Sr₅Nb₄O₁₅ (space group P3̄m1, #164), gap: own, wavelength: 450, height: 90 by MPB, on r²SCAN -> minimum waveguide pitch (two guides, λ = 450 nm) 583 nm